Calculations on an O atom (bonded to 3 In and 1 Zn; 2.70 Å from the defect) at an O vacancy holding one H (charge -1; as H on metal; the missing O was bonded to 1 In and 3 Zn; nearest metals In at 1.4 Å, Zn at 2.2 Å, Zn at 2.4 Å, Zn at 3.0 Å and In at 3.2 Å) in a-InGaZnO₄ with DFT-r2SCAN (remark: such values missed their lab check; a learned potential made the glass; metals trap two of the electrons, and in HSE06 such forms are almost never as stable as charge +1; includes a lasting rearrangement of the glass) yield a NQCC C_Q for ¹⁷O of 2.69 MHz and an EFG asymmetry parameter η of 0.69.